- La8Sb5Te (I-4), Mo substituting for Sb (site 2 of 2), 1 in 10: r2SCAN density of states within about 0.4 eV of the Fermi energy 0.831 states/eV per atom
- tetragonal Ca6ZnGa (I4/mmm), neutral Ga-on-Zn antisite (Ga_Zn), 32 atoms/cell: optB88-vdW density of states within about 0.4 eV of the Fermi energy 0.854 states/eV per atom
- cubic Sc4Ir7Ge6 (Im-3m), Ti-on-Sc substitution (Ti_Sc), 1 in every 8 substituted: HISS density of states within about 0.4 eV of the Fermi energy 0.331 states/eV per atom
- orthorhombic TiV13Co2 (Imma), middle dopant pair: HSE06 density of states within about 0.4 eV of the Fermi energy 0.831 states/eV per atom
- CuGaSn3O8 (Cm): HSE06 density of states within about 0.4 eV of the Fermi energy 0.065 states/eV per atom
- tetragonal Ti2C (I4_1/amd), N-on-C substitution (N_C), 1 in every 8 substituted: r2SCAN density of states within about 0.4 eV of the Fermi energy 0.499 states/eV per atom
- orthorhombic Pt3Ni2CuAl6 (Cmmm), neutral Al-on-Ni antisite (Al_Ni), 24 atoms/cell: vdW-DF3-opt1 density of states within about 0.4 eV of the Fermi energy 0.285 states/eV per atom
- tetragonal Co5MoSi4 (P4/mmm): BEEF-vdW density of states within about 0.4 eV of the Fermi energy 0.636 states/eV per atom, spin polarization P close to the Fermi level -1.02 %, largest on-site spin moment 0.529 μB
- trigonal TaWC (P-3m1): r2SCAN-L density of states within about 0.4 eV of the Fermi energy 0.352 states/eV per atom
- Mo2Ir3Co3 (P-6m2), Re substituting for Mo (site 1 of 2), 1 in 6: r2SCAN+rVV10 density of states within about 0.4 eV of the Fermi energy 0.599 states/eV per atom, spin polarization P close to the Fermi level -3.05 %, total spin magnetic moment of the cell 11.31 μB, largest on-site spin moment 1.492 μB
- CaCu6Sb4 (P3), neutral Sb interstitial, 33-atom cell: r2SCAN density of states within about 0.4 eV of the Fermi energy 0.360 states/eV per atom
- YMn2Si (R3m), neutral Si vacancy, 32-atom cell: PBEsol density of states within about 0.4 eV of the Fermi energy 0.836 states/eV per atom, spin polarization P close to the Fermi level 1.02 %
- cubic Ti2MoCo (Fm-3m), vanadium-on-Ti substitution, 1 in every 16 substituted: HSE06 density of states within about 0.4 eV of the Fermi energy 0.455 states/eV per atom
- monoclinic AgAuTe (C2/m): PBEsol density of states within about 0.4 eV of the Fermi energy 0.222 states/eV per atom
- tetragonal Ca5Cu2Cd (I4/mcm), neutral missing Cd atom (v_Cd), 32 atoms/cell: SG4 density of states within about 0.4 eV of the Fermi energy 0.740 states/eV per atom
- tetragonal ordered Sn0.5Ge0.5 (P-4m2), Sb-on-Ge substitution (Sb_Ge) (next to 2 Ge and 2 Sn), 1 in every 16 substituted: r2SCAN density of states within about 0.4 eV of the Fermi energy 0.137 states/eV per atom